Calculated properties

Zr2TiMoSb2 (P-4m2) / r2SCAN / calculated Eg: 0.0 eV
ScMoC2 (P6_3/mmc) / r2SCAN / majority-minus-minority spin polarisation of the current: 0.0 % / minimum directional plasma frequency: 2.86 eV / plasma frequency maximized over polarization directions: 4.91 eV / product of bulk resistivity and electron mean free path: 9.4 10⁻¹⁶ Ω m² / resistivity–mean free path product along the most favorable axis: 7.1 10⁻¹⁶ Ω m² / resistivity × electron MFP, worst axis: 27.5 10⁻¹⁶ Ω m²
Al2ZrTe4Cl2 (P-3m1) / r2SCAN+D4 / D_calc: 4.22 g/cm3 / energy relative to competing phases: 20 meV/atom
Mg2P2Se6 (P-31m) / r2SCAN+rVV10 / total magnetic moment per atom: 0.0 Bohr magnetons per atom
LiAlGe (P4/nmm), wavelength: 250, thickness: 10 / PBEsol / color coordinate b*: -11 / CIE 1976 a,b chroma: 11 / integrated solar absorptance A_sol of an optically flat surface: 53 % / visible light transmittance of a film 10 nm thick: 17 % / width of the spectral range with hyperbolic behavior: 0.20 eV / difference in %R between polarizations (λ = 250 nm): 2 points
Ag4PbSI4 (P6_3mc) / HSE06 with spin-orbit coupling / difference between the minimum direct gap and the fundamental gap (HSE06+SOC): 0.00 eV / HSE06 VBM valley splitting: 0.000 meV
RbBi(IO3)4 (Cc) / HSE06 / calculated smallest valence-to-conduction band separation at the same k-point: 4.46 eV
MgSc2Te4 (Fd-3m) / r2SCAN+rVV10 / hole effective mass in the heaviest direction: 0.57 mₑ / splitting between the top two valence bands at the VBM: 0.00 eV / minimum interband spacing to the next-higher band over near-edge electron states: 0.34 eV / smallest energy separation to the next band among states near the valence band maximum: 0.00 eV / n-type Nv*K*: 0.9
Mg3Ag12Cd3Al2 (R-3m) / r2SCAN, for the best-conducting or the mean polarisation / lowest plasmon energy (best-conducting or mean polarization): 7.46 eV
PrPd2Hg4Tl3 (I4/mmm) / r2SCAN+rVV10 (remark: 4f moments left out) / total magnetic moment per atom: 0.0 Bohr magnetons per atom
sodium tetratitanate (C2/m) / r2SCAN (remark: without LO-TO splitting) / maximum zone-center phonon frequency (no LO-TO splitting): 875 1/cm
Ga12P10Se2S (Cm) / HSE06 / enthalpy of formation: -0.6 eV atom⁻¹
LiBeF3 (C2/c) / r2SCAN+rVV10 (remark: without LO-TO splitting) / maximum zone-center phonon frequency (no LO-TO splitting): 942 1/cm
CuHgAlCl6 (C2) / r2SCAN+D4 / D_calc: 3.62 g/cm3 / energy relative to competing phases: 29 meV/atom
Zr3NbFe8 (R3m) / r2SCAN / maximum local moment m_max: 2.51 Bohr magnetons / magnetisation μ0M: 0.97 T / magnitude of the spin polarisation P at the Fermi energy: 13 % / energy of the lowest non-ferromagnetic order relative to the ferromagnetic state: 26 meV per magnetic atom
LaY2Ge (Cmcm) / r2SCAN / D_calc: 5.35 g/cm3 / energy relative to competing phases: 54 meV/atom / cohesive energy Ec: 4.58 eV atom⁻¹ / D(EF): 0.76 per eV per atom
LaCdSnSb (P4/nmm) / r2SCAN / D_calc: 7.33 g/cm3 / energy relative to competing phases: 117 meV/atom / cohesive energy Ec: 3.35 eV atom⁻¹ / D(EF): 0.24 per eV per atom
caesium peroxide (Immm) / r2SCAN+rVV10 / D_calc: 4.86 g/cm3 / energy relative to competing phases: -88 meV/atom / cohesive energy Ec: 3.04 eV atom⁻¹; vs lab value: density 4.74 g/cm³ (powder, X-ray density)
CaB2C4 (Amm2) / r2SCAN+rVV10 / calculated smallest valence-to-conduction band separation at the same k-point: 0.14 eV
Bi2Be2O5 (C2/c) / r2SCAN, of the electrons alone, at long wavelengths / optical index n: 2.340 / birefringence Δn: 0.202
Tm4RuHg2Tl (P4/mmm), element: Ru / PBEsol, harmonic / minimum PBEsol ω_opt at Γ (< 0 if imaginary): -12 1/cm / PBEsol maximum zone-center phonon frequency without the nonanalytic term: 144 1/cm / PBEsol-calculated frequency of the lowest-lying cell-doubling phonon (negative for an unstable mode): 11 1/cm / PBEsol minimum phonon frequency ω_min (negative if imaginary, otherwise set to 0): -12 1/cm / upper edge of the PBEsol phonon spectrum: 156 1/cm
Ca2MgSb2 (P-3m1) / r2SCAN+rVV10 / total magnetic moment per atom: 0.0 Bohr magnetons per atom
Li2HgGeSe4 (Pmn2_1) / HSE06 / calculated smallest valence-to-conduction band separation at the same k-point: 2.02 eV / calculated fundamental gap including spin–orbit effects: 1.90 eV; vs lab value: band gap 2.27 eV (orthorhombic)
ScAlTa2O8 (Cm) / r2SCAN / total magnetic moment per atom: 0.0 Bohr magnetons per atom
Pd5CdP (P4/mmm) / r2SCAN / cell volume per atom: 15 Å^3/atom
CaNi3Zn2 (P6/mmm) / r2SCAN / calculated Eg: 0.0 eV
NaMgBi (Cmc2_1) / HSE06 / calculated Eg: 0.4 eV
KUO3F (I4mm) / HSE06 / calculated smallest valence-to-conduction band separation at the same k-point: 3.63 eV
Sc2SiCl2 (P-3m1) / r2SCAN+rVV10 / total magnetic moment per atom: 0.0 Bohr magnetons per atom
K2Lu2SnO6 (Cmcm) / r2SCAN / D_calc: 6.00 g/cm3 / energy relative to competing phases: 35 meV/atom / cohesive energy Ec: 5.49 eV atom⁻¹
Hf2BBi (R-3m) / r2SCAN+rVV10 / D_calc: 12.49 g/cm3 / energy relative to competing phases: 49 meV/atom / cohesive energy Ec: 6.09 eV atom⁻¹ / D(EF): 0.54 per eV per atom
AgRhGeO4 (Pnma) / r2SCAN / enthalpy of formation: -1.1 eV atom⁻¹